Simulation summary

Q: What does r2SCAN+U give for Cu3MgNi4O12 [Im-3]?
A: The ΔH_f is -0.93 eV atom⁻¹.

Q: What does r2SCAN+rVV10 give for BiPtTe [P3m1]?
A: The plasma frequency is 5.88 eV, the root mean square (RMS) electron velocity on the Fermi surface is 8.59 ×10⁵ m/s, the resistivity–mean free path product (ρλ) is 13.3 ×10⁻¹⁶ Ω m², the lowest plasma frequency ω_p is 4.69 eV, the plasma frequency along the direction where it is highest is 6.40 eV and the figure of merit ρλ along the optimal transport axis is 11.3 ×10⁻¹⁶ Ω m².

Task: estimate the r²SCAN result for Sr2IrGa7 [P-4m2].
Answer: absorption cross section per particle volume (C_abs/V) for a small sphere immersed in water, 400 to 700 nm 14 μm²/μm³ and absorption cross section per particle volume (C_abs/V) for a small sphere immersed in water, 700 to 1350 nm 6.1 μm²/μm³

Q: What does r²SCAN give for Ti4Ni3Rh [R-3m]?
A: The average volume per atom is 13.7 Å3/atom.